DFT results

When MoRu4Co (R3) is calculated with GGA-PBEsol, the lowest optical phonon at the zone centre (negative if imaginary) is 153.4 cm⁻¹.
When DyTi2Co2 (I4/mmm) (ε_[100] = -0.75%, uniaxial) is calculated with GGA-PBEsol, the density of states within about 0.2 eV of the Fermi level is 2.398 states/eV per atom, the spin polarisation near the Fermi level is -63.52 %, the largest spin moment on one atom is 4.781 μB, the energy relative to the unstrained cell is 0.394 meV/atom and the uniaxial stress, positive in tension is -1.047 GPa.
When Pd9Al2In (Immm) is calculated with GGA-PBEsol, the bulk modulus is 184 GPa.
When CaMg2Se2S (Imm2) is calculated with GGA-PBEsol, the energy of formation is -1.56 eV/atom.
We ran r²SCAN on Ba2Ag2Al (Immm) and found that its volume is 30.6 Å³/atom.
When Li2MgSnSe4 (I-4) is calculated with r2SCAN+rVV10, the energy of formation is -1.10 eV/atom.
When Sr2Cd2SiGe (P4mm) is calculated with LDA (remark: without LO-TO splitting), the top optical phonon is 233 cm-1.
We ran optPBE-vdW on CrTaAs2 (P-3m1) and found that its net moment is 0.00 μB/atom.